Calculated properties

Q: What does hybrid DFT (HSE06) give for a neutral tantalum monovacancy in K₄Ta₃BiO₁₂ (space group Im3̄m) (40-atom cell) (remark: doubtful: the run may have ended in a false, metastable or unconverged electronic or spin state)?
A: The computed widest band gap in the vicinity of the Fermi level is 0.801 eV, the computed energy gap between occupied and unoccupied states is 0.000 eV and the largest local spin magnetic moment μ_spin is 0.673 μ_B.